First-principles data

L12 Ag₃In, neutral oxygen interstitial, periodic cell with 32 atoms by vdW-DF => DOS within ~0.4 eV of EF 0.290 states/eV per atom
CsCl-type MgAu, neutral magnesium monovacancy, periodic cell with 32 atoms by DFT (r2SCAN) (remark: doubtful) => DOS within ~0.4 eV of EF 0.285 states/eV per atom
CoNi2O3 (space group P-3m1), neutral Co vacancy, 24-atom cell by DFT-PBEsol => DOS within ~0.4 eV of EF 0.987 states/eV per atom, spin polarisation in the vicinity of the Fermi level -29.58 %, cell spin magnetic moment 17.71 Bohr magnetons, max. atomic spin moment ms 2.206 Bohr magnetons
cubic Mn₄CoNi₃Al₄Si₄ (space group P4̄3m, No. 215) by DFT (r2SCAN) => DOS within ~0.4 eV of EF 0.268 states/eV per atom
SbTe2 (space group P-3m1), Si substituting for Sb, 1 in 9 by DFT (LDA) => DOS within ~0.4 eV of EF 0.594 states/eV per atom
orthorhombic IrCu₂Al₃ (space group Cmmm, No. 65), neutral iridium monovacancy, periodic cell with 24 atoms by DFT (LDA) => DOS within ~0.4 eV of EF 0.242 states/eV per atom
BaCaAl4 (space group Pmmm), neutral Al-on-Ca antisite, 24-atom cell by DFT-PBE => DOS within ~0.4 eV of EF 0.505 states/eV per atom
hexagonal CSi₅ (space group P6̄m2, No. 187) by LAK => DOS within ~0.4 eV of EF 0.066 states/eV per atom
tetragonal Cu₂TlSe₂ (space group I4/mmm, No. 139), selenium-site sulfur, S doping level: 10% by DFT-PBEsol => DOS within ~0.4 eV of EF 0.461 states/eV per atom
Nb₂AlC MAX phase (space group P6₃/mmc, No. 194), (0001) biaxial strain ε∥ = -0.75%, ordered-cell indexing by DFT-PBE => DOS within ~0.4 eV of EF 0.363 states/eV per atom
hexagonal Ta₂W₃CN₄ (space group P6̄m2, No. 187), nitrogen-site oxygen (next to 6 W), O doping level: 8.33% by DFT-PBEsol => DOS within ~0.4 eV of EF 0.381 states/eV per atom
rhombohedral Li₄Au₂GaPb (space group R3m, No. 160), lead-site tin, substitution level 1/4 by PBE+D3 => DOS within ~0.4 eV of EF 0.267 states/eV per atom
rhombohedral HfZrCN (space group R3m, No. 160), zirconium-site niobium, substitution level 1/7 by DFT-PBE => DOS within ~0.4 eV of EF 0.254 states/eV per atom
R8 Ge (space group R3̄, No. 148), silicon at a substitutional site (site 1 of 2), substitution level 1/32 by DFT-PBE => DOS within ~0.4 eV of EF 0.140 states/eV per atom
Sn2S2SeTe (space group P3m1), neutral Se vacancy, 24-atom cell by PBE+D3(BJ) => DOS within ~0.4 eV of EF 0.278 states/eV per atom
TaMoN2 (space group P-3m1), C substituting for N, 5.56% C by DFT-PBE => DOS within ~0.4 eV of EF 0.376 states/eV per atom
cubic Laves phase ScFe₂ by DFT-PBE => DOS within ~0.4 eV of EF 0.805 states/eV per atom, max. atomic spin moment ms 1.766 Bohr magnetons
pyrite-type PdSe₂, neutral palladium-on-selenium antisite defect, periodic cell with 24 atoms by DFT-PBEsol => DOS within ~0.4 eV of EF 0.583 states/eV per atom
hexagonal Ta₄C₃Si (space group P6₃/mmc, No. 194) by DFT-PBE => DOS within ~0.4 eV of EF 0.363 states/eV per atom
orthorhombic RuIr₂NiSi₈ (space group Cmmm, No. 65) by DFT (r2SCAN) => DOS within ~0.4 eV of EF 0.324 states/eV per atom
trigonal WTi₇N₈ (space group P3̄m1, No. 164) by DFT (r2SCAN) => DOS within ~0.4 eV of EF 0.514 states/eV per atom
orthorhombic HfMo₂Nb₂C₅ (space group Imm2, No. 44) by LAK => DOS within ~0.4 eV of EF 0.427 states/eV per atom
HfNi2Si2 (space group I4/mmm), Ti substituting for Hf, 1 in 5 by DFT (LDA) => DOS within ~0.4 eV of EF 0.563 states/eV per atom
ScTaSe2Te2 (space group P3m1), Bi substituting for Te (next to 3 Ta), 12.5% Bi by PBE+D3(BJ) => DOS within ~0.4 eV of EF 0.506 states/eV per atom